Calculations on the elementary step CH₃CH₂OH(ad) → CH₃CH₂O(ad) + H(ad) on acac-modified Rh(111) (ligand density 1.9 nm⁻²) (1.57 nm² cell, acac: acetylacetonate) with RPBE//rev-vdW-DF2 (remark: the barrier may be too high, as the path starts above the reactants' lowest state; the reactant is unbound in this method, so this means little) yield a reaction barrier measured from the adsorbed reactant of 1.23 eV.